Calculated properties

| Compound | Symmetry | Case | Functional | Remark | Result |
|---|---|---|---|---|---|
| thermal ALD cycle [CuI]3/purge/B2H6/purge for Cu growth on Cu(111) | - | doses: 10 Pa for 2 s then 100 Pa for 10 s, with 5 s purges | a mean-field microkinetic model on rev-vdW-DF2 (worse than guessing on published processes) | this model missed its lab check; growth may be false or begin too cold, as the functionals may put it too far downhill; self-limited growth, with solid B favoured; not yet steady; growth may be false, as a reactant would probably just condense | net per-cycle Cu growth at 100 °C 0.64 atoms/nm² |
| layer of atomic oxygen on the (111) surface of iridium | - | θ_O = 15.5 atoms/nm² | RPBE on rescaled rev-vdW-DF2 geometries | the same calculation in rev-vdW-DF2 missed its lab check on pure metals; metastable, as a structure with a displaced host atom lies lower | ⟨E_ads⟩ per O, reference H2O(g) − H2(g), negative if exothermic 1.67 eV |
| protonolysis reaction AlCl2F(g) + HF(g) → AlClF2(g) + HCl(g) | - | - | r2SCAN-D4//ωB97X-D3(BJ) | the same calculation in ωB97M-V missed its lab check on activation energies; the saddle lies below the separated products | enthalpy of activation at 298 K (singlet pathway, from separated reactants) -62.1 kJ/mol |
| rock salt MgO | - | lithium–titanium complex (Li_Mg–Ti_Mg), energetically preferred configuration in each charge state | DD-r2SCAN | the supercell may bias an open shell's anisotropy; not checked against measurements | biaxial strain coefficient of the defect formation energy ((001) plane, tensile positive), lowest value over all orientations, charge state -1, Fermi energy at the valence-band edge -79 meV/%; largest (most positive) strain derivative of the formation energy among defect orientations, (001) biaxial tension, charge state -1, Fermi level at the valence band maximum -44 meV/%; strain derivative of the defect formation energy for uniaxial stress along [110] (tensile strain positive), charge state -1, E_F at the VBM, minimum over defect orientations -37 meV/%; max. dE_f/dε over orientations (uniaxial stress ∥ [110], tensile ε > 0, q = -1, E_F = E_VBM) -17 meV/% |
| the gas-phase protolysis InCp + CH3CH2OH → In(CH3CH2O) + CpH | - | - | CCSD(T)//ωB97X-D3(BJ) | the same calculation in ωB97M-V missed its lab check on activation energies; the saddle lies below the separated products; its basis overbinds saddles with such heavy atoms, so the barrier is probably too low | enthalpy of activation at 298 K (singlet pathway, from separated reactants) 63.7 kJ/mol |
| amorphous phase of In-Ga-Zn-O with 3:1:1 cation stoichiometry | - | Zn atom (bonded to 4 O; 2.29 Å from the defect) at interstitial H (charge +1; as a hydroxyl; nearest metals Zn at 2.3 Å, In at 2.6 Å, In at 2.6 Å, In at 2.6 Å and In at 3.0 Å) | LAK on r2SCAN geometries | such values missed their lab check; a learned potential made the glass; the structure isn't a minimum in HSE06; includes a lasting rearrangement of the glass | nuclear quadrupole coupling constant C_Q of ⁶⁷Zn 17.7 MHz |
| germanium (111), monolayer hydrogen-terminated (one H per top Ge atom), after 4.8 H per nm² are replaced by bromine | - | removal of one surface atom as GeBr2(g), periodic surface cell, 1.25 nm² in area | RPBE//r2SCAN+rVV10 | not checked against measurements; an upper bound | removal energy at the easiest site found, with any ligands taken from the surface 2.04 eV |
| α-Al2O3 | - | lanthanum–hydrogen complex (La_Al–H_i), energetically preferred configuration in each charge state | r2SCAN | not checked against measurements | (+1/−1) transition level above the valence band 4.78 eV; pressure coefficient of the energy separation from the VBM up to the (+1/-1) level 8 meV/GPa; pressure coefficient of the energy separation from the (+1/-1) level up to the CBM 42 meV/GPa |
| gaseous AsMe2(NHMe) | - | name: dimethyl(methylamino)arsine | binary-encounter-Bethe (BEB) theory on G0W0 levels//ωB97X-D3(BJ) | not checked against measurements | total electron-impact ionization cross section at 10 eV 0.384 Å²; total electron-impact ionization cross section at 12 eV 1.16 Å²; total electron-impact ionization cross section at 15 eV 2.86 Å²; total electron-impact ionization cross section at 20 eV 6.66 Å²; total electron-impact ionization cross section at 30 eV 11.9 Å²; total electron-impact ionization cross section at 50 eV 15.9 Å² |
| bare Co(0001) | - | surface Co atom (bonded to 9 Co, and to S of the adsorbate; 0.1 Å above the adsorbate-free surface's top heavy atom) beside intact adsorbed thiophene, coverage 1.19 per nm² | r2SCAN on r2SCAN+rVV10 geometries | at best metastable, as a reacted form is lower | Bader effective charge of cobalt in the ground state 0.05 e; q_Bader(Co) with the core hole (hole charge included) -0.04 e; on-site spin magnetic moment μ_s of Co (ground state, no core hole) 1.60 μB; spin moment on the cobalt atom in the core-hole final state 0.40 μB |
| cubic GaAs | - | boron–oxygen complex (B_Ga–O_As), charge 0, spin 1/2, about C3v symmetry, nucleus: Ga with 4 As at 2.45 to 2.46 Å, 6.51 Å from the atom with the most spin, mean of 3 alike | DD-PBE0 on HSE06 geometries | this charge is never the stable one | Voronoi atomic spin population ρ 0.003 electrons |
| the Si adatom on Si-terminated C49 ZrSi2(130) | - | ideal cut, lowest-energy termination | r2SCAN + transition-state theory with r2SCAN vibrations | this method missed its lab check on pure metals' adatoms; a lower path may exist; this ideal face wouldn't be stable in equilibrium | log₁₀(D_∥ / cm² s⁻¹) of the defect at 300 °C, parallel to [001] -9.0 |
| W(CH3)6(a) → W(CH2)(CH3)5(a) + H(a) on Si-terminated t-WSi2(112) predosed to a coverage of 6.4 Cl atoms/nm² | - | slab area 1.24 × 10⁻¹⁴ cm² per cell | optB88-vdW//rev-vdW-DF2 | the same calculation in rev-vdW-DF2 missed its lab check on clean surfaces' barriers; the surface itself rearranges; an adsorbed state may be short-lived; only a state on top of the layer, and a chemisorbed one may have been missed; the layer has a lower arrangement that the search missed; the layer rearranges into a higher form than its reference, and a lower one may exist; may include a further rebuilding of the surface; only an estimate, as no saddle converged | E_TS − E_IS, with the adsorbed reactant as initial state 1.11 eV |
| Ba- and W-codoped o-HfO2 (Pca2₁), Ba at 6.25% and W at 6.25% of the cation sublattice | - | σ = 0, Hf28Ba2W2O64 SQS (one configuration), homogeneous P reversal through P4_2/nmc | r2SCAN+rVV10 | - | saddle-point volume per cation site 34.49 Å^3; calculated energy band gap (at the transition state) 3.12 eV |
| amorphous phase of In-Ga-Zn-O with 5:1:6 cation stoichiometry | - | O atom (bonded to 2 In and 1 Zn at 1.94 to 2.24 Å), non-defective cell, melt-quench realization 7 | r2SCAN | such values missed their lab check; a learned potential made the glass | ¹⁷O quadrupole coupling C_Q (eQV_zz/h) 3.15 MHz; quadrupolar asymmetry parameter η_Q 0.28 |
| InGaZnO4 | P2/m | aluminum–vacancy complex (Al_Ga–V_Zn), cation-ordered structure, total magnetic moment 0 μB for q = 0 and 1 μB for q = -1, metastable configuration at q = 0 | HSE06 | one charge is never the lowest (negative U); may be a broken-symmetry spin state; such barriers missed their lab check, and real ones can be far lower | Marcus electron-capture barrier, q = 0 0.43 eV; non-radiative hole-capture barrier by Marcus theory, starting from charge state -1 0.00 eV |